Calculated properties

Ir(C2H4)2Cp/NH₃ thermal ALD process for Ir on Ir(100), doses: 10 Pa for 2 s then 100 Pa for 10 s, with 5 s purges / a mean-field microkinetic model on optB88-vdW//rev-vdW-DF2 (worse than guessing on published processes) (remark: this model missed its lab check; the model has no sink for the precursor's carbon, so any that stays limits growth; near this end, the cycles swing, perhaps falsely, and their mean is taken) / lowest temperature of the ALD window (scanned from 50 to 400 °C): 375 °C
gas-phase dissociative ionization e⁻ + GeMe2(NMe2) → GeMe2 + NMe2⁺ (rearranged) + 2 e⁻ / B2GP-PLYP-D3(BJ)//ωB97X-D3(BJ) (remark: not checked against measurements; a structure keeps a stray imaginary mode) / thermochemical threshold energy at 0 K: 7.82 eV
c-Si, complex formed by substitutional Pt and substitutional Ga (Pt_{Si}–Ga_{Si}), charge -1, atom: Si with 3 Si at 2.32 to 2.36 Å and 1 Pt at 2.33 Å, 2.3 Å from the defect / PBEsol ΔSCF on r2SCAN geometries (remark: such values missed their lab check; the ground state's spin is unsure; one k-point can split like atoms by about 0.3 eV; the frozen core may make Si's shifts 10 to 20% too large) / core-level Si 2p binding-energy shift (relative to the perfect crystal): -0.86 eV
splitting of surface-bound Si₃H₈ into adsorbed SiH₃SiH₂SiH₂ and one hydrogen adatom on the silicon-terminated (111) face of CoSi₂ precovered with 9.0 chlorine atoms per square nanometer, 1.12 nm² cell / r2SCAN+rVV10//rev-vdW-DF2 (remark: the same calculation in rev-vdW-DF2 missed its lab check on clean surfaces' barriers; the surface itself rearranges; the layer rearranges into a higher form than its reference, and a lower one may exist; may include a further rebuilding of the surface; a lower path may have been missed) / activation barrier from the adsorbed reactant: 2.07 eV / reverse activation barrier from the separately adsorbed products: 1.63 eV / energy of the transition state relative to the gas-phase reactant: 1.71 eV
zinc-blende Si₀.₅Ge₀.₅ [F-43m], complex formed by an O interstitial defect and a Ge vacancy (Oᵢ–V_{Ge}), an ordered alloy, net spin 0 μB at charge 0 and 1 μB at charge -1, in a metastable form at charge -1 / HISS (remark: such values missed their lab check) / vertical emission energy if radiative (electron capture at charge 0): 0.39 eV / vertical photoionization energy (electron release from charge -1): 0.75 eV / vertical emission energy if radiative (hole capture at charge -1): 0.60 eV / vertical photoionization energy (hole release from charge 0): 0.96 eV
Si₂Ta [P6₂22], Pd diffusing by the vacancy mechanism, on Si's site, paired with a vacancy of Si, rich limits set by the pure elements or spontaneous vacancies, ignoring other compounds / optB86b-vdW on r2SCAN geometries (remark: the same calculation in r2SCAN missed its lab check; diffusion in real samples may be far faster) / activation energy of diffusion with equilibrium vacancies (Ta-rich): 2.02 eV / activation energy of diffusion with equilibrium vacancies (Si-rich): 2.70 eV
one adsorbed titanium atom at a step with a triangular microfacet (B type) on the (0001) surface of ruthenium / transition-state theory on RPBE with PBEsol's prefactor (remark: the same calculation in r2SCAN+rVV10 missed its lab check on barriers) / rate per path of hopping on the terrace (25 °C): 4.1e+06 s⁻¹ / rate per path of hopping on the terrace (100 °C): 6.6e+07 s⁻¹ / rate per path of hopping on the terrace (250 °C): 1.5e+09 s⁻¹ / rate per path of hopping on the terrace (400 °C): 8.8e+09 s⁻¹
the transition state for diffusion of B into the Al-terminated Al3Ti(110) surface, 1.4 B atoms/nm², between its most stable site up to 2.15 Å deep and that 2.15 to 5 Å deep / rev-vdW-DF2 / largest displacement of a host atom: 0.71 Å / strain energy of the host lattice: 1.38 eV